[DFT-r2SCAN] NaBH3 (P-1), neutral B interstitial, 60-atom cell, from the pure elements: formation energy = 3.02 eV
[DFT-r2SCAN] CdHg3Te4 (R3m), neutral mercury-site vacancy (site 1 of 3), pure-element reservoirs, 32-atom supercell (remark: doubtful): formation energy = 1.65 eV
[DFT-HSE06] Sc6PtSe2 (P-62m), neutral antisite platinum on the scandium sublattice (4-fold site), pure-element reservoirs, 27-atom supercell (remark: doubtful: it includes the strain energy of another functional's geometry): formation energy = -1.30 eV
[BEEF-vdW] ZrI2Cl (Amm2), neutral antisite iodine on the chlorine sublattice, pure-element reservoirs, 32-atom supercell (remark: doubtful: it includes the strain energy of another functional's geometry): formation energy = 1.02 eV
[r2SCAN+rVV10] HfZrTaS6 (P312), neutral Ta interstitial, 27-atom cell, from the pure elements (remark: doubtful: it includes the strain energy of another functional's geometry): formation energy = -0.39 eV
[PET-OMAD-S (machine-learned potential)] In4GaBAs6 (P1), neutral In vacancy (site 3 of 4), 36-atom cell, from the pure elements: formation energy = 2.32 eV
[LAK] WMoS4 (P-6m2), neutral S-on-W antisite, 24-atom cell, from the pure elements (remark: doubtful: it includes the strain energy of another functional's geometry): formation energy = 6.55 eV
[PET-OMat-S (machine-learned potential)] Fe7Ga (I4/mmm), neutral gallium-site vacancy, Ga-rich environment, 32 atoms per supercell: formation energy = 2.52 eV
[DFT-r2SCAN] Zr2PtGa2 (P4/mbm), neutral antisite zirconium on the gallium sublattice, pure-element reservoirs, 30-atom supercell: formation energy = 2.84 eV
[AM05] Hf2TiNi4Si4 (Immm), neutral antisite silicon on the nickel sublattice, pure-element reservoirs, 33-atom supercell (remark: doubtful: it includes the strain energy of another functional's geometry): formation energy = 1.44 eV
[DFT-PBEsol] Mg5RhAg (P4/mmm), neutral Mg vacancy (11-fold site), 28-atom cell, from the pure elements: formation energy = 0.57 eV
[MS-PBEl] HfNb2VN4 (P3m1), neutral nitrogen-site vacancy (next to 3 Hf, 1 N and 3 V), pure-element reservoirs, 32-atom supercell (remark: doubtful: it includes the strain energy of another functional's geometry): formation energy = 2.44 eV